DFT results

MgLu3Rh3Cu2 in Amm2 (+1.6% biaxial strain in the (001) plane) was studied in r²SCAN, where its maximum distance from Rh to its first-shell neighbors equals 2.935 Å and its strain along the (001) plane normal equals -1.775 %.

monoclinic Rh2Pt4In7Sn in Pm (+1.6% uniaxial strain along [100]) was studied in r²SCAN, where its maximum distance from Rh to its first-shell neighbors equals 2.773 Å and its ⟨ε⊥⟩ equals -0.691 %.

Within r²SCAN, Rh6Pt in C2/m (+1.6% uniaxial strain along [010]) is found to have a maximum distance from Rh to its first-shell neighbors of 2.746 Å and a ⟨ε⊥⟩ of -0.494 %.

Rh3Pt4 in Immm (at 2 GPa) was studied in r²SCAN, where its maximum distance from Rh to its first-shell neighbors equals 2.790 Å and its volume change equals -0.709 %.

Within r²SCAN, orthorhombic ScRh4In3 in Pmmm (-1.5% uniaxial strain along [010]) is found to have a maximum distance from Rh to its first-shell neighbors of 3.391 Å and a ⟨ε⊥⟩ of 0.555 %.

Within PBEsol, monoclinic Rh2Co in C2/m (+1.5% uniaxial strain along [010]) is found to have a maximum distance from Rh to its first-shell neighbors of 2.694 Å and a ⟨ε⊥⟩ of -0.424 %.

orthorhombic Cr3Rh13 in Amm2 (at 4 GPa) was studied in PBEsol, where its maximum distance from Rh to its first-shell neighbors equals 2.738 Å and its volume change equals -1.438 %.

Within r²SCAN, orthorhombic RhAlCu2 in Pmm2 (-2% biaxial strain in the (001) plane) is found to have a maximum distance from Rh to its first-shell neighbors of 2.768 Å and a strain along the (001) plane normal of 1.986 %.